DFT results

We ran GGA-PBEsol on Co4CrFeGe2 in R-3m (+2% biaxial strain in the (0001) plane) and found that its lattice constant a is 4.086 Å, its lattice constant c is 19.38 Å, its density is 8.692 g/cm³, its mean distance to the nearest neighbour is 2.412 Å, its shortest distance from Ge to its first shell of neighbours is 2.411 Å and its longest distance from Ge to its first shell of neighbours is 2.886 Å.